Computed values

Compound & Theory & Remark & Result \\
\hline
Fm-3m KCl(110) on Cmc21 Mg2PN3(100) & r2SCAN+rVV10 with HSE06 band edges & - & valence offset (film less substrate) -3.41 eV; conduction offset (film less substrate) -1.97 eV \\
ZnAl2O4(111) grown on Al5C3N(0001) & r2SCAN+rVV10 with HSE06 band edges & - & valence offset (film less substrate) -1.86 eV; conduction offset (film less substrate) 1.88 eV \\
AlAs(110) covered by InN(11-20) & r2SCAN+rVV10 & - & work of separation 1.52 J/m²; shortest distance across 1.85 Å; interface dipole -0.732 eV \\
MgSiAs2(110) covered by NiSi2(111) & r2SCAN+rVV10 & this method failed a lab check: work of separation & work of separation 1.17 J/m² \\